Simulation summary

| Formula | System | Method | Remark | pre-reaction adsorption energy, negative when bound [eV] | Reaction energy from separated reactants to separated products [eV] | Reaction energy for the lowest-energy site found, between separated reactants and separated products [eV] | Reaction energy ΔE, separated reactants → adsorbed products (before desorption) [eV] | Desorption energy of the volatile product [eV] |
|---|---|---|---|---|---|---|---|---|
| α-cristobalite SiO$_2$(101) surface with a single-silanol density of 4.9 nm⁻² | reaction O-Cu(acac)* + HCOOH → O-Cu(O2CH)* + Hacac (co-reactant's ligand exchange; following O-H* + Cu(acac)2 → O-Cu(acac)* + Hacac; the grafted Cu is bonded to one O of the surface), surface cell area 1.63 nm² | RPBE//r2SCAN+rVV10 | not checked against measurements | -0.22 | 0.69 | 0.29 | 0.93 | -0.24 |